Calculated properties

[LC-ωPBE] a Ge dangling bond (backed by two Si and one Ge) near the interface of SiO2 on relaxed Si0.25Ge0.75(001), 1.4 Å into the Si0.25Ge0.75 from interface 1, total charge 0, reaction: Ge• + H2 → Ge-H + H (remark: one path at one site in one model; the released atom ends up bonded, not free; the same calculation in HSE06 missed its lab check): IS energy referenced to the separated reactants, neutral dangling bond and gas-phase H₂ = 0.19 eV, relative energy of the transition state (zero: separated neutral dangling bond and H₂ gas molecule) = 1.48 eV, ΔE_rxn (separated reactants → separated products) = 1.27 eV
[rev-vdW-DF2//r2SCAN+rVV10] amorphous HfO2 with 6.7 OH per nm², reaction [C6H13S]* + HfCl4 → Cl* + [C6H13S]HfCl3 at a full inhibitor layer of hexanethiol (bound by HexSH + OH* → C6H13S* + H2O; 4.2 per nm²), 1.19 nm² cell (remark: not checked against measurements; in the adsorbed product the ligand only bridges to the surface; one patch of a glass that a learned potential made; other bonds change too): reaction energy to the adsorbed products, relative to the separated reactants = -0.27 eV
[r2SCAN+rVV10] adsorbed GeH₄ on the clean p(2×2)-reconstructed Si₀.₅Ge₀.₅(100) surface with buckled dimers, coverage 0.82 per nm², intact (remark: one random arrangement of the alloy): shortest adsorbate–surface H–Si distance = 1.78 angstrom, largest adsorption-induced change in Ge-H bond length = 0.106 angstrom
[ωB97M-V//ωB97X-D3(BJ)] gaseous Mo(NtBu)F2, name: (tert-butylimido)difluoromolybdenum: Mo 4d AO contribution to the excess-electron MO (optimized anion) = 63 %, Mo 5s AO contribution to the excess-electron MO (optimized anion) = 33 %, √⟨r²⟩ of the excess-electron orbital at the anion's equilibrium structure = 1.7 angstrom